{"compound": "rhombohedral zinc hexafluorogermanate (ZnGeF6)", "space_group": "R-3, no. 148", "method": "HSE06", "volume per atom [A^3/atom]": 12.6}
{"compound": "hexagonal CeB2", "space_group": "P6/mmm, no. 191", "method": "r2SCAN", "volume per atom [A^3/atom]": 12.3}
{"compound": "monoclinic sulfur dichloride (SCl2)", "space_group": "P21, no. 4", "method": "r2SCAN+rVV10", "enthalpy of formation [eV atom⁻¹]": -0.25}
{"compound": "orthorhombic ThBaSe3", "space_group": "Pnma, no. 62", "method": "r2SCAN", "enthalpy of formation [eV atom⁻¹]": -2.21}